Simulation summary

vdW-DF-cx predicts that AlNiMo2 [Fm-3m] (under 6 GPa pressure) has a N(E) within ~0.2 eV of EF of 0.991 states/eV per atom and a ⟨vF⟩ of 3.048 10⁵ m/s. PBE+D4 predicts that InBSb2 [P-4m2] ((100) in-plane biaxial strain of +3%) has a N(E) within ~0.2 eV of EF of 0.251 states/eV per atom, a ⟨vF⟩ of 5.606 10⁵ m/s, a strain energy per atom of 13.70 meV per atom and an average in-plane stress (tensile positive) of 2.266 GPa. DFT-PBEsol gives In5Sb4As [R3m] (-1.5% uniaxial strain along [0001]) a N(E) within ~0.2 eV of EF of 0.037 states/eV per atom, a strain energy per atom of 1.651 meV per atom and a uniaxial stress σ (positive in tension) of -1.044 GPa. DFT-PBEsol gives cubic CaRuO3 [Pm-3m] a N(E) within ~0.2 eV of EF of 0.551 states/eV per atom, a spin polarization ratio near the Fermi energy of 8.21 % and a largest single-site spin moment (m_max) of 0.808 μ_B. DFT (LDA) gives Ti4Si3Ge [P2/m] (at 10 GPa) a N(E) within ~0.2 eV of EF of 0.530 states/eV per atom. DFT (LDA) predicts that GaMn2P3 [P-6m2] (under 9 GPa pressure) has a N(E) within ~0.2 eV of EF of 0.756 states/eV per atom, a spin polarization ratio near the Fermi energy of -24.62 % and a largest single-site spin moment (m_max) of 0.303 μ_B. rev-vdW-DF2 gives MoSnTe4 [P3m1] a N(E) within ~0.2 eV of EF of 0.626 states/eV per atom. DFT-PBEsol gives BiSnCuAu [P3m1] a N(E) within ~0.2 eV of EF of 0.441 states/eV per atom and a ⟨vF⟩ of 8.119 10⁵ m/s.